Computed values

Calculations on a Ge_C center (site 2 of 2) in monoclinic SnC3O8 [C2] (site fraction 1/6) with MACE-MPA-0 (machine-learned potential) yield a substitutional energy of -2.64 eV. With PET-OMat-S+D3(BJ) (machine-learned potential), we obtain for a Ge_Sb center in trigonal SbI3 (-0.5% biaxial strain in the (0001) plane, 1/8 doping) a substitutional energy of 0.21 eV. Calculations on a P_C center in trigonal Si5C [P3m1] (site fraction 1/4) with vdW-DF (remark: doubtful: it includes the strain energy of another functional's geometry) yield a substitutional energy of -1.86 eV. With DFT-r2SCAN, we obtain for a Cs_K center in trigonal K3B2Nb3O12 [P31m] (site fraction 1/6) a substitutional energy of 0.48 eV. With RPBE, we obtain for a Cd_Li center (site 2 of 5) in trigonal Li5CuCl6 [P3m1] (site fraction 1/15) (remark: doubtful: it includes the strain energy of another functional's geometry) a substitutional energy of 3.31 eV. Calculations on a Ga_Al center in wurtzite AlP [P63mc] (site fraction 1/18) with MACE-MPA-0 (machine-learned potential) yield a substitutional energy of 0.43 eV. With DFT (LDA), we obtain for an Al_Ga center (site 1 of 2) in tetragonal Ga2BiSe4 [P4/nnc] (site fraction 1/8) (remark: doubtful: it includes the strain energy of another functional's geometry) a substitutional energy of -0.72 eV. Calculations on a S_N center (site 4 of 4) in monoclinic In3Al2GaN6 [Cm] (site fraction 1/24) with PBE+D3(BJ) (remark: doubtful: it includes the strain energy of another functional's geometry) yield a substitutional energy of 1.07 eV. With rev-vdW-DF2, we obtain for a Te_Se center (next to 3 Sn) in orthorhombic SnGeSe2 [Pmn21] (site fraction 1/16) (remark: doubtful) a substitutional energy of 0.57 eV. With DFT-PBEsol, we obtain for Hf substituting for Sc in Sc2PCl3 [P4/mmm] (1 in 8) a substitutional energy of 0.96 eV. With SevenNet-0 (machine-learned potential), we obtain for a Sb_Te center (next to 3 Mo) in trigonal WMoSe3Te [P3m1] (site fraction 1/6) (remark: doubtful: it includes the strain energy of another functional's geometry) a substitutional energy of 0.39 eV. Calculations on an O_N center (site 4 of 4) in alpha-Si3N4 (site fraction 1/16) with PBE+D3 (remark: doubtful: it includes the strain energy of another functional's geometry) yield a substitutional energy of 1.55 eV.